Simulation summary

When PtRhLaGeSi (P4/nmm) is calculated with r2SCAN meta-GGA, the volume per atom is 18.5 Å³ per atom.
We ran r2SCAN meta-GGA on Zr5Sb3 (P63/mcm) and found that its volume per atom is 22.6 Å³ per atom.